1. C on Se's site in free-standing monolayer GeSe (puckered): dielectric-dependent range-separated hybrid r2SCAN (remark: an unsure charge correction; a charge is only barely stable; such values missed their lab check) transition level above valence band (+2/+1) -0.21 eV, transition level below conduction band (+2/+1) 2.86 eV, transition level relative to the vacuum level (+2/+1) -5.72 eV
2. SiClI(ads) → SiI(ads) + Cl(ads) on Si-terminated tetragonal WSi2(112): harmonic transition-state theory on RPBE//rev-vdW-DF2 log10 of the forward rate constant in s⁻¹ (200 °C) 9.3, log10 of the forward rate constant in s⁻¹ (300 °C) 9.8, log10 of the forward rate constant in s⁻¹ (400 °C) 10.2, log10 of the backward rate constant in s⁻¹ (300 °C, per site at unit coverages) 5.8
3. ZB indium monophosphide, chlorine dopant on a phosphorus site (ClP), charge +2, atom: In with 3 P at 2.51 Å and 1 Cl at 2.87 Å, 2.9 Å from the defect: HSE06 ΔSCF on r2SCAN geometries (remark: such values missed their lab check, which had only other elements; one k-point can split like atoms by about 0.3 eV) core-level In 3d binding-energy shift (relative to the perfect crystal) 1.06 eV
4. amorphous SiO2 slab bearing 4.1 OH per square nanometer of surface, band of the bend of OH bonded to Si (one mode per cell) at the reacting site after the step O-H* + SiPh(OMe)3 → O-SiPh(OMe)2* + MeOH, slab model with a cell area of 1.5 nm²: rev-vdW-DF2 (remark: not checked against measurements; one small patch, and a learned potential made the glass; the product may have lower forms) infrared intensity (per cell, field normal to the surface) 23 km/mol
5. an extra Sn atom in amorphous Si3N4, mean over cells' lowest sites: PBEsol on r2SCAN geometries (remark: not checked against measurements; a learned potential made the glass; the guest binds to a flaw of the glass in some cells; this method may prefer other sites; a charge between them is left out, as it didn't stay on the guest) transition level above valence band (+2/0) 1.18 eV
6. a regular O atom near the interface of amorphous Al2O3 on amorphous InGa3Zn2O8, 0.3 Å into the amorphous InGa3Zn2O8 from interface 1, total charge +1, reaction: O-H → H on another O, sought towards the channel's middle: hybrid DFT (HSE06) (remark: one path at one site in one model; not checked against measurements) forward barrier 0.32 eV, reverse barrier 0.69 eV, reaction energy (final less initial state) -0.37 eV
7. a-InGaZnO4 model prepared by cooling at 270 K/ps, O atom (bonded to 1 In and 3 Zn; 3.05 Å from the defect) at interstitial H (charge -1; as H on metal; nearest metals Ga at 1.8 Å, Zn at 1.8 Å, Zn at 2.0 Å, Ga at 2.7 Å and In at 3.5 Å): DFT (r2SCAN) (remark: not checked against measurements; a learned potential made the glass; usually not the lowest form at this charge; without the cell's charged background, about 0.2 eV higher per unit of positive charge; with the core hole its sign may differ) initial-state O 1s binding-energy shift (relative to its element's mean in the defect-free film) 0.07 eV, initial-state O 1s binding-energy shift (relative to the same atom without the defect) 0.12 eV
8. La-doped wurtzite Al0.75Sc0.25N with La on 8.33% of cation sites, (0001) growth plane, +1% biaxial strain, disorder represented by a single quasi-random Al32Sc12La4N48 supercell: HSE06 on r2SCAN+rVV10 geometries (remark: this method missed its lab check) calculated band gap (counting any defect levels) 3.71 eV
9. rutile magnesium difluoride (P42/mnm, tetragonal), hydrogen at an interstitial site (H_i): r2SCAN with HSE06 band edges (remark: the host's gap may be too narrow) transition level above valence band (+1/-1) 6.68 eV, transition level below conduction band (+1/-1) 2.79 eV
10. amorphous Si3N4 with 4.3 NH2 and 4.3 NH per nm², reaction N-H* + MoCl5 → N-MoCl4* + HCl at a full inhibitor layer of 2,2,6,6-tetramethyl-3,5-heptanedione (enol) (bound by Hthd + NH2* → C11H19O2* + NH3; 1.7 per nm²), 1.16 nm² cell: HSE06-D3(BJ)//r2SCAN+rVV10 (remark: not checked against measurements; a higher saddle may lie on the way; from a constrained structure, not a true saddle; its edge-sharing tetrahedra may be unusually reactive; its electronic state is in doubt; one patch of a glass that a learned potential made; the slab has a lower form) activation barrier (from the adsorbed state) 1.52 eV
11. surface dissociation step Ti(NH3)Br2* + * → Ti(NH2)Br2* + H* on N/Ti-terminated TiN(100): harmonic transition-state theory on optB88-vdW//rev-vdW-DF2 (remark: the same calculation in rev-vdW-DF2 missed its lab check on barriers) log10 of the forward rate constant in s⁻¹ (200 °C) 6.5, log10 of the forward rate constant in s⁻¹ (300 °C) 7.5, log10 of the forward rate constant in s⁻¹ (400 °C) 8.2, log10 of the backward rate constant in s⁻¹ (300 °C, per site at unit coverages) 2.5
12. gaseous NBr2⁻, triplet, in loosely held pieces, anion of: nitrogen dibromide: ωB97M-V//ωB97X-D3(BJ) electronic energy of the singlet relative to the triplet 0.28 eV
13. α-PbO2-type TiO2 with 1 Y and 1 V both substituting for Ti per 8 formula units, most favorable arrangement found, no external stress: HSE06 on r2SCAN+rVV10 geometries (remark: the same calculation in r2SCAN+rVV10 missed its lab check; functionals give different forms of the rutile cell; the α-PbO2-type cell is partly reconstructed; these methods wrongly put other TiO2 phases below rutile; the α-PbO2-type cell's phonons weren't tested) energy relative to the rutile phase -26.3 meV per formula unit
14. Si-H bond cleavage in Si(OSiH3)3-H (cluster model of Si native oxide) by aqueous NH2O⁻, microsolvated by 3 extra waters, 1 mol/L etchant, associative route, not the most favorable path found: r2SCAN-D4/SMD//B3LYP-D4 (remark: this method missed its lab check) Gibbs energy barrier at 25 °C (largest rise from the reactants or any minimum reached first) 55.0 kJ/mol
15. silicon carbodiimide nitride (Aea2, orthorhombic), boron at an interstitial site (B_i): DD-RSH-CAM distance from the B atom to its nearest neighbour, N (charge +3) 1.44 Å, distance from the B atom to its nearest neighbour, N (charge +1) 1.31 Å, distance from the B atom to its nearest neighbour, N (charge 0) 1.34 Å, distance from the B atom to its nearest neighbour, N (charge -1) 1.46 Å, distance from the B atom to its nearest neighbour, N (charge -2) 1.47 Å, distance from the B atom to its nearest neighbour, C (charge -3) 1.57 Å
16. AlCl2F* on Al-terminated Al3Ta(110): r2SCAN+rVV10//rev-vdW-DF2 (remark: the same calculation in rev-vdW-DF2 missed its lab check) adsorption energy (negative if bound) -2.59 eV, formation energy (against Al(s), HCl(g), HF(g) and H2(g)) -5.94 eV